Q: What does r2SCAN give for Fe7Co [Pmmm]?
A: The nearest neighbours (Fe–Co) is 2.44 Å and the nearest neighbours (Fe–Fe) is 2.46 Å.

Task: estimate the r2SCAN result for Sr(IO3)2 [P-1].
Answer: electron effective mass 2.40 electron masses

Q: What does r2SCAN+rVV10 give for CdZnAsI [R3m]?
A: The electrons per atom (filled shells, As 4p) is 4.5, the band centre from the valence band top (filled shells, As 4p) is -2.46 eV, the electrons per atom (filled shells, I 5p) is 5.5 and the band centre from the valence band top (filled shells, I 5p) is -3.83 eV.

Task: estimate the r2SCAN result for U2Ni2Sn [P4/mbm].
Answer: shear modulus 39.5 GPa, Young's modulus 106 GPa, Poisson ratio 0.34, density 12 g/cm³, hydrostatic bulk modulus 109 GPa and universal anisotropy index 0.39

Q: What does r2SCAN give for Ti6BeSb2 [P-62m]?
A: The interband ε2 (3 eV) is 14 and the interband ε2 (5 eV) is 7.9.

Q: What does r2SCAN+rVV10 give for NbBr3F6 [P-1]?
A: The volume is 20.1 Å³ per atom.

Q: What does r2SCAN give for Au2ZrSn [P4/mmm]?
A: The plasma frequency is 5.12 eV, the rms Fermi velocity is 6.03 ×10⁵ m/s, the resistivity times mean free path is 12.1 ×10⁻¹⁶ Ω m², the lowest plasma frequency is 4.66 eV, the highest plasma frequency is 5.95 eV and the resistivity times mean free path along best axis is 8.90 ×10⁻¹⁶ Ω m².

Q: What does r2SCAN give for Zr4Zn [I4/m]?
A: The absorption of a small sphere in water (400 to 700 nm) is 14 μm²/μm³ and the absorption of a small sphere in water (700 to 1350 nm) is 3.7 μm²/μm³.